Simulation summary

| formula | space group | system | functional | remark | result |
|---|---|---|---|---|---|
| a-Si₃N₄ with 4.3 NH₂ sites and 4.3 NH sites per nm² of surface | - | O atom (bonded to C and Al; accepting 2 H bonds from N) of intact adsorbed AlMe2(OiPr), θ = 0.86 nm⁻² | r2SCAN on r2SCAN+rVV10 geometries | one small patch, and a learned potential made the glass; the surface is metastable, as it has a lower form | Bader charge of O (ground state) -1.38 e; Bader charge of O (with the core hole, counting its charge) -0.79 e; adsorbate's gain of Bader electrons with the core hole (which overstates the charge transfer) 0.11 |
| OH-terminated amorphous SiO₂ (4.1 OH nm⁻²) | - | etch step (*O)2SiF2 + COF2(g) → (*O)SiF3 + *OCOF (COF2 breaking the Si-O back bond; once the site has reacted with 1 HF), cleavage of the 1.61 Å bond of the Si initially coordinated by F at 1.57 and 1.58 Å and O at 1.59 and 1.61 Å, cell area 1.45 nm² | r2SCAN+rVV10 | one patch of a glass that a learned potential made; one site of one small amorphous model; the surface is metastable, as it has a lower form | zero-point correction to the activation barrier (from the adsorbed state) -0.02 eV; zero-point correction to the transition-state energy (relative to the separated reactants) 0.01 eV; zero-point correction to the adsorption energy before reaction 0.03 eV; zero-point correction to the reaction energy (from the separated reactants to the product) 0.04 eV |
| gas-phase ion-pair formation e⁻ + GaCl(NMe2) → Ga(NMe2)⁺ + Cl⁻ + e⁻ | - | - | PBE0-D3(BJ)//ωB97X-D3(BJ) | not checked against measurements | thermochemical threshold energy at 0 K 6.31 eV |
| clean Ru(0001) surface | - | reaction Ru(EtCp)(NC4H4) → C11H12NRu* + H* (by C-H scission; Ru(EtCp)(NC4H4) = (ethylcyclopentadienyl)(pyrrolyl)ruthenium) at a full inhibitor layer of acetic acid (bound by AcOH → C2H3O2* + ½ H2; 7.6 per nm²), less one molecule per cell,, cell footprint 1.57 nm², gas pressure set to 10 Pa | transition-state theory on r2SCAN+rVV10 | not checked against measurements; assumes that the H is carried off; the top may be a constrained point on the way into the layer; with estimated vibrations | log10 of the net rate per site in s⁻¹, ignoring competing reactions (150 °C) -12.5; log10 of the net rate per site in s⁻¹, ignoring competing reactions (250 °C) -10.4; log10 of the net rate per site in s⁻¹, ignoring competing reactions (350 °C) -8.9 |
| dissociation of adsorbed CH₃CCH₂ into adsorbed CH₂CCH₂ and an adsorbed H atom on Ni-terminated δ-Ni₂Si(100) (axes b < a < c) | - | - | RPBE//rev-vdW-DF2 | - | activation barrier from the adsorbed reactant 0.98 eV |
| 4H-silicon carbide | P6₃mc | Si–vacancy defect pair (Si_C–Vac_C), 4H polytype, charge +1, spin 1/2, on the quasi-cubic site of C and the quasi-cubic site of C, about C1 symmetry, nucleus: Si with 2 C at 1.89 Å and 2 Si at 2.20 to 2.56 Å, 3.2 Å from the atom with the most spin | PBEsol on HSE06 geometries | - | net spin on the atom (in its Voronoi cell) 0.106 electrons |
| CF₃COOH adsorbed on the clean Rh(111) surface | - | adsorbed without dissociation, 1.01/nm² | rev-vdW-DF2 | the same calculation in r2SCAN+rVV10 missed its lab check | adsorption energy (negative if bound) -0.75 eV |
| a Si dangling bond (backed by two O and one Si) near the interface of SiO2 on Si0.75Ge0.25(110) strained to Si | - | 1.4 Å into the amorphous SiO2 from interface 1, total charge 0, reaction: Si• + HCl → Si-Cl + H | RPBE + transition-state theory with a kT/h prefactor | one path at one site in one model; not checked against measurements | log10 of the zero-point-corrected forward rate per second (at 125 °C) 8.4; log10 of the zero-point-corrected forward rate per second (at 400 °C) 10.5; log10 of the zero-point-corrected reverse rate per second (at 125 °C) 8.2; log10 of the zero-point-corrected reverse rate per second (at 400 °C) 10.3 |
| gaseous ZrCl⁻ | - | triplet, anion of: zirconium monochloride | ωB97X-D3(BJ) | - | zero-point energy 0.019 eV; harmonic wavenumber 301 cm-1 |
| diamond cubic silicon | Fd3̄m | Fe–H defect pair (Feᵢ–Hᵢ), charge +2, spin 3/2, about Cs symmetry, nucleus: Si with 4 Si at 2.36 to 2.41 Å and 1 Fe at 2.77 Å, 2.77 Å from the atom with the most spin, mean of 2 alike | HSE06 hybrid DFT | - | net spin on the atom (in its Voronoi cell) -0.006 electrons; net s spin on the atom (in its PAW sphere) 0.001 electrons; net p spin on the atom (in its PAW sphere) -0.003 electrons; net d spin on the atom (in its PAW sphere) 0.002 electrons |
| the reaction AlClI* → AlI* + Cl* on Al/Rh-terminated RhAl(110) | - | - | harmonic transition-state theory on optB88-vdW//rev-vdW-DF2 | the same calculation in rev-vdW-DF2 missed its lab check on barriers; a pose with a barely broken bond is lower; a lower path, on which other bonds change too, may exist | log10 of the forward rate constant in s⁻¹ (200 °C) 6.4; log10 of the forward rate constant in s⁻¹ (300 °C) 7.4; log10 of the forward rate constant in s⁻¹ (400 °C) 8.1 |
| gaseous ReO3H | - | name: hydridotrioxorhenium | ωB97M-V without VV10//ωB97X-D3(BJ) | - | dipole moment 1.55 D |